Simulation summary

Crystal & Symmetry & System & Functional & Remark & E_form [eV] \\
\hline
MgSiP2O8 & Amm2, orthorhombic & neutral P vacancy (site 2 of 2), 24-atom supercell, referenced to the pure elements & SevenNet-l3i5 (machine-learned potential) & - & 11.82 \\
KH2PO3S & Cm, monoclinic & neutral H vacancy, 32-atom supercell, referenced to the pure elements & r2SCAN meta-GGA & - & 2.34 \\
barium peroxide & Pnma, orthorhombic & neutral O vacancy (site 2 of 2), in the oxygen-rich limit, using a cell of 24 atoms & DFT (PBEsol) & doubtful: it includes the strain energy of another functional's geometry & 0.65 \\
bismuth oxytelluride & I4/mmm, tetragonal & neutral Te on the Bi site, 25-atom supercell, referenced to the pure elements & MACE-MPA-0 (machine-learned potential) & - & 1.87 \\